{"formula": "InGa2SbAs4", "sg": "Pmm2", "xc": "MACE-MPA-0 (machine-learned potential)", "lowest zone-center optical phonon frequency (negative if imaginary) [cm^-1]": 23.40}
{"formula": "AgCu₂InS₄", "sg": "I4̄2m", "case": "on the lattice of AgCu2GaS4", "xc": "DFT (PBEsol)", "intrinsic resistivity at 300 K [μΩ cm]": 45.9}
{"formula": "La₂TeH₄", "sg": "R3̄m", "xc": "mBEEF", "formation energy [eV atom⁻¹]": -0.95}
{"formula": "Rb₄HCl₃", "sg": "Cmmm", "case": "at 4 GPa", "xc": "r2SCAN meta-GGA", "maximum first-shell bond length around hydrogen [Å]": 2.952, "relative volume variation [%]": -16.12}